Calculated properties

Ca2ZnO3 (Cmc21), N on O's site, site 4a at 0 0.37 0.05 by r²SCAN with HSE06 band edges -> E_ZPL (hole capture, initial charge -1) 2.20 eV, structural relaxation energy after a defect of charge -1 captures a hole 0.87 eV, mean phonon energy ħω for hole capture at q = -1 49 meV, lower-bound estimate of the Huang–Rhys parameter S for hole trapping in charge state -1 17.7, classical barrier ΔE_b for non-radiative hole capture in the -1 charge state 0.51 eV, peak photon energy emitted if hole capture by the -1 charge state is radiative 1.33 eV